Calculated properties

According to r2SCAN+D3(BJ)-ATM, Ag replacing Cd in CdZnO$_{2}$ in Pna2$_{1}$, #33 (1 in 8) has a total spin magnetic moment of the cell of 1 μ_B and a maximum local spin moment of 0.310 μ_B.
At the DFT-PBEsol level, vanadium replacing In in YInO$_{3}$ in P6$_{3}$cm, #185 (1 in 6) (remark: doubtful: the moment doesn't fit the electron count, so bands are partly filled on this k-mesh) shows a total spin magnetic moment of the cell of 1.875 μ_B and a maximum local spin moment of 1.350 μ_B.
At the MS-B86bl level, a neutral Mg vacancy (site 2 of 2) in Mg3Y2Si3N8 in Pm (32-atom cell) (remark: doubtful: the moment doesn't fit the electron count, so bands are partly filled on this k-mesh) shows a total spin magnetic moment of the cell of 1.087 μ_B and a maximum local spin moment of 0.547 μ_B.
At the OFR2 level, a neutral Ge antisite on the Nb site in half-Heusler NbIrGe (24-atom cell) (remark: doubtful: the moment doesn't fit the electron count, so bands are partly filled on this k-mesh) shows a total spin magnetic moment of the cell of 0.855 μ_B and a maximum local spin moment of 0.052 μ_B.
At the r2SCAN+rVV10 level, Mg substituting for Sn in D019 Fe3Sn in P63/mmc (1 in 6) (remark: doubtful) shows a total spin magnetic moment of the cell of 47.14 μ_B.
According to vdW-DF-cx, Bi replacing Si (6-fold site) in benitoite-type BaSi$_{4}$O$_{9}$ (1 in 8) has a total spin magnetic moment of the cell of 1 μ_B and a maximum local spin moment of 0.170 μ_B.
At the EV93 level, a neutral Mg-on-Ni antisite in MgNiO3 in R-3 (40-atom cell) shows a total spin magnetic moment of the cell of 1.991 μ_B and a maximum local spin moment of 0.213 μ_B.
According to r2SCAN+rVV10, a neutral missing Zn atom (next to 2 S and 2 Se) in MgZn$_{2}$S$_{2}$Se in Cm, #8 (36-atom cell) has a total spin magnetic moment of the cell of 1.955 μ_B and a maximum local spin moment of 0.341 μ_B.